First-principles data

Within ωB97X-D3(BJ), the gas-phase reaction Si(CH3)2(N(CH3)2)2 + HOSiH2OSiH2OH → Si(CH3)2(N(CH3)2)(OSiH2OSiH2OH) + HN(CH3)2 (second reactant: a molecular model of a pair of neighbouring silanols; surface modeled: silica) is found to have an activation entropy at 298 K and 1 bar relative to the separated reactants on the singlet surface of -230.1 J/(mol K) and a vibrational zero-point component of Δ‡H on the singlet PES referenced to the separated reactants of 17.6 kJ mol⁻¹.
the gas-phase reaction SiCl3(CH2CH2CH3) + Si(OSiH3)3 → SiCl2(CH2CH2CH3) + SiCl(OSiH3)3 (second reactant: a molecular model of an E′ centre, which is a threefold Si with an unpaired electron; surface modeled: silica) was studied in ωB97X-D3(BJ), where its S(TS) − S(separated reactants) at 298 K and 1 bar on the doublet spin surface equals -226.5 J/(mol K) and its vibrational zero-point component of Δ‡H on the doublet PES referenced to the separated reactants equals 6.1 kJ mol⁻¹.
Within ωB97X-D3(BJ), the gas-phase silylation reaction NbCl₅ + SiHCl₃ → Nb(SiCl₃)Cl₄ + HCl is found to have an activation entropy at 298 K and 1 bar relative to the separated reactants on the singlet surface of -175.8 J/(mol K) and a vibrational zero-point component of Δ‡H on the singlet PES referenced to the separated reactants of -5.3 kJ mol⁻¹.
Within ωB97X-D3(BJ), the gas-phase silylation reaction Zn(CH₃)₂ + SiH₄ → Zn(SiH₃)(CH₃) + CH₄ is found to have an activation entropy at 298 K and 1 bar relative to the separated reactants on the singlet surface of -111.0 J/(mol K) and a vibrational zero-point component of Δ‡H on the singlet PES referenced to the separated reactants of -1.6 kJ mol⁻¹.
Within ωB97X-D3(BJ), the gas-phase reaction Hf(CH3O)3Cp + cyclo[CH2SiH2CH2SiH2] → Hf(CH2SiH2CH2SiH2(cyclo[CHCHCHCHCH]))(CH3O)3 (second reactant: a molecular model of a carbosilane ring of two Si; surface modeled: a low-k organosilicate) (remark: another of the model's groups binds in the highest saddle, which may lie too low) is found to have an activation entropy at 298 K and 1 bar relative to the separated reactants on the singlet surface of -199.4 J/(mol K) and a vibrational zero-point component of Δ‡H on the singlet PES referenced to the separated reactants of 4.9 kJ mol⁻¹.
Within ωB97X-D3(BJ) (ωB97X-V for some structures), the metathesis reaction WCl₆ + Zn(C₂H₅)₂ → W(C₂H₅)Cl₅ + Zn(C₂H₅)Cl in the gas phase is found to have an activation entropy at 298 K and 1 bar relative to the separated reactants on the singlet surface of -169.0 J/(mol K) and a vibrational zero-point component of Δ‡H on the singlet PES referenced to the separated reactants of 1.4 kJ mol⁻¹.
Within ωB97X-D3(BJ), the gas-phase reaction Co(tmeda)Cl₂ + Si₂H₆ → CoH(tmeda)Cl + SiH₃SiH₂Cl (tmeda: tetramethylethylenediamine) is found to have an activation entropy at 298 K and 1 bar (from separated reactants, quartet path) of -172.8 J/(mol K) and a zero-point contribution to the activation enthalpy (from separated reactants, quartet path) of 4.3 kJ/mol.
the metathesis reaction SiH₃N(CH₃)₂ + Al(CH₃)₂Cl → SiH₂ClN(CH₃)₂ + AlH(CH₃)₂ in the gas phase was studied in ωB97X-D3(BJ), where its activation entropy at 298 K and 1 bar relative to the separated reactants on the singlet surface equals -197.2 J/(mol K) and its vibrational zero-point component of Δ‡H on the singlet PES referenced to the separated reactants equals 7.7 kJ mol⁻¹.
the metathesis reaction MoO₂F₂ + SiH₂Cl₂ → MoH(O)₂F + SiHCl₂F in the gas phase was studied in ωB97X-D3(BJ), where its activation entropy at 298 K and 1 bar relative to the separated reactants on the singlet surface equals -174.0 J/(mol K) and its vibrational zero-point component of Δ‡H on the singlet PES referenced to the separated reactants equals 4.9 kJ mol⁻¹.
Within ωB97X-D3(BJ), the gas-phase protolysis SiCl4 + HCOOH → SiCl3OCHO + HCl is found to have an activation entropy at 298 K and 1 bar relative to the separated reactants on the singlet surface of -166.6 J/(mol K) and a vibrational zero-point component of Δ‡H on the singlet PES referenced to the separated reactants of -3.9 kJ mol⁻¹.
the gas-phase reaction Si(CH3)3(NHSi(CH3)3) + Si(OH)(OSiH3)3 → Si(CH3)3(OSi(OSiH3)3) + Si(CH3)3(NH2) (second reactant: a molecular model of a lone silanol; surface modeled: silica) was studied in ωB97X-D3(BJ), where its activation entropy at 298 K and 1 bar relative to the separated reactants on the singlet surface equals -245.0 J/(mol K) and its vibrational zero-point component of Δ‡H on the singlet PES referenced to the separated reactants equals 13.6 kJ mol⁻¹.
the gas-phase ligand-exchange reaction IrF₆ + SiH₃N(CH₃)₂ → Ir(N(CH₃)₂)F₅ + SiH₃F was studied in ωB97X-D3(BJ), where its activation entropy at 298 K and 1 bar (from separated reactants, quartet path) equals -138.4 J/(mol K) and its zero-point contribution to the activation enthalpy (from separated reactants, quartet path) equals -4.6 kJ/mol.